At the r2SCAN+U level, O9 Ti2 V2 (C2/c) shows a calculated lowest direct bandgap of 1.97 eV.

At the HSE level, Cs1 Ga1 P1 Pr1 S2 (Cmcm) (remark: 4f levels left out) shows a calculated lowest direct bandgap of 2.10 eV.

According to HSE, C1 Cl4 Cu1 Ga1 O1 (P1̄) has a calculated lowest direct bandgap of 5.12 eV and a calculated E_g^SOC of 5.11 eV.

At the r2SCANh level, B1 Nd1 O6 W1 (P2₁) (remark: 4f levels left out) shows a calculated lowest direct bandgap of 5.25 eV and a calculated E_g^SOC of 4.89 eV.

According to HSE, zircon-type ScAsO4 (I41/amd) has a calculated lowest direct bandgap of 6.00 eV.

At the HSE level, Cs28HgZn7P14 (R3) shows a calculated lowest direct bandgap of 1.59 eV, a calculated E_g^SOC of 1.46 eV, a calculated density of 3.57 g/cm³ and an E_hull (compound itself excluded from the hull) of 25 meV atom⁻¹.

At the HSE level, ordered W₀.₅Mo₀.₅GeAs (Cm) shows a calculated lowest direct bandgap of 0.29 eV and an E_hull (compound itself excluded from the hull) of 8 meV atom⁻¹.

At the r²SCAN level, F1 I1 Sn1 (P2₁) shows a calculated lowest direct bandgap of 2.72 eV.

According to r2SCANh, O3 Sr1 Te1 (Pbcn) has a calculated lowest direct bandgap of 4.43 eV, a calculated density of 4.56 g/cm³ and an E_hull (compound itself excluded from the hull) of 25 meV atom⁻¹. In experiments on O3 Sr1 Te1 (phase not stated), the density is 4.82 g/cm³.

According to HSE, Cs2Cd2ZnSnSb4 (C222) has a calculated lowest direct bandgap of 0.46 eV, a calculated E_g^SOC of 0.33 eV, a calculated density of 4.96 g/cm³ and an E_hull (compound itself excluded from the hull) of 79 meV atom⁻¹.

According to HSE, Al1 La2 Te6 Y1 (Cmc2₁) has a calculated lowest direct bandgap of 1.76 eV.

According to r2SCAN+U, Ni6SiO8 (Fm-3m) has a calculated lowest direct bandgap of 3.84 eV.

According to HSE, Br5 La1 Tl2 (Pnma) has a calculated lowest direct bandgap of 3.86 eV.

At the HSE level, O4 Si1 Zr1 (I4₁/amd) shows a calculated lowest direct bandgap of 6.77 eV, a calculated E_g^SOC of 6.49 eV, a calculated density of 4.66 g/cm³ and an E_hull (compound itself excluded from the hull) of -20 meV atom⁻¹. Experiment gives it a band gap of 6.5 eV (body-centred tetragonal, approximate) and a density of 4.7 g/cm³ (zircon, mineral).

At the HSE level, Cu2CdP8 (P1) shows a calculated lowest direct bandgap of 1.47 eV.

At the GGA-PBEsol level, Zn2ZrTiN4 (P3m1) shows a calculated lowest direct bandgap of 1.30 eV.